Simulation summary

GAM gives InScSeTe2 (R3m, No. 160) (remark: doubtful: it includes the strain energy of another functional's geometry) an energy relative to the R-3m order with 0% unlike pairs of 3.668 meV/atom.